First-principles data

Formula; Symmetry; System; Method; Theoretical minimum direct band gap [eV]
Al2Ga2NP3(11-20) surface; P3m1, no. 156; 3.7 Å slab; SCAN+rVV10; 2.726